Simulation summary

[HISS] V_O + H near the interface of a-Al2O3 on bixbyite In2O3(001), in the bixbyite In2O3 region, d = 7.3 Å from interface 1 (remark: one site in one model; the passivant doesn't stay bonded at the defect; its depth differs with its charge; the same calculation in HSE06 missed its lab check): +3/+1 ionization level above the VBM of bixbyite In2O3 = 2.95 eV